SCAN predicts that SrMg2As2 [P-3m1] has a calculated minimum vertical band gap of 2.087 eV.
DFT (r2SCAN) gives NbCo₂Al [P4/mmm] a density of electronic states g(E) within roughly 0.2 eV on either side of the Fermi level of 0.657 states/eV per atom and an average electron speed at the Fermi level of 4.240 10⁵ m/s.
SevenNet-l3i5 (machine-learned potential) gives TiVO₄ [I4̄m2] ((110) in-plane biaxial strain of +2%) a strain-induced change in total energy of 4.730 meV/atom and an average in-plane stress (tensile positive) of 3.232 GPa.
DFT (PBE) gives zircon-type ZrSiO₄ ((100) in-plane biaxial strain of +1.5%) a cell parameter along the c axis of 6.115 Å, a mass density of 4.433 g cm⁻³, a mean nearest-neighbor separation of 1.731 Å, a minimum first-shell coordination distance d_min of Si of 1.648 Å, a longest Si–X distance (X = first-shell neighbor) of 1.651 Å and an out-of-plane strain normal to (100) of -0.801 %. As measured, unstrained ZrSiO4 (zircon, I41/amd) has a = 6.59, c = 5.99 Å and a density of 4.7 g/cm³ (mineral).
SevenNet-0 (machine-learned potential) predicts that Hf3ZrS8 [Amm2] has an E_form of -1.39 eV/atom.
PET-MAD-S 1.6 (machine-learned potential) predicts that CaAlGaSe₄ [I4̄] has a C44 of 18.39 GPa, a Hill-averaged Poisson ratio of 0.308, a longitudinal sound velocity vl (polycrystalline) of 3.332 km/s, a transverse elastic wave velocity in the polycrystal of 1.756 km/s and a Debye temperature from elastic constants of 195.0 K.
PET-OMat-S (machine-learned potential) predicts that Ag [Im3̄m] has a C11 of 84.31 GPa, a C12 of 90.92 GPa and a C44 of 51.01 GPa.
PET-OMAD-S (machine-learned potential) gives Mg₂Cd₂S₃Se [Cmmm] a wavenumber of the lowest-lying optical phonon at the Brillouin zone centre (negative if imaginary) of 56.06 cm^-1.
DFT (PBEsol) gives ZrMoP [P6̄2m] ((0001) plane strained biaxially by +1.6%, remaining dimensions unchanged) a density of states at the Fermi level of 0.439 states/eV per atom, a strain-induced change in total energy of 11.99 meV/atom and an average in-plane stress (tensile positive) of 7.641 GPa.
PET-OMat-S (machine-learned potential) predicts that Si₂GeO₆ [C222] (ε_[100] = +1.6%, uniaxial) has a volume of 15.0 Å3/atom.
DFT (PBEsol) gives Mo2N [I41/amd] (+2.4% biaxial strain in the (001) plane, other dimensions held) a density of electronic states g(E) within roughly 0.2 eV on either side of the Fermi level of 0.710 states/eV per atom, a strain-induced change in total energy of 30.53 meV/atom and an average in-plane stress (tensile positive) of 16.40 GPa.
DFT (r2SCAN) gives RhNiCu [P3m1] (keeping the CoNiCu lattice) a net magnetization of 0.38 μB per atom.
DFT (r2SCAN) gives Ag₂NiMo₂O₈ [P1̄] a net magnetization of 0.15 μB per atom.
DFT (PBE) gives ZrTiN2 [R-3m] a volume of 10.9 Å3/atom.
DFT (PBEsol) predicts that tetragonal spinel ZnV₂O₄ has an E_form of -2.13 eV/atom.
DFT (PBE) predicts that Pt2PdCoSi4 [Pm] has a volume of 14.3 Å3/atom.